At the r2SCAN level, W₃MoS₈ (P6̄m2, No. 187) (pressurized to 6 GPa) shows an average electron effective mass of 0.46 m_e. According to EAM (force field), PdPt₂Ni₉ (P4/mmm, No. 123) (remark: without LO-TO splitting) has a highest Γ-point phonon frequency of 286 cm-1.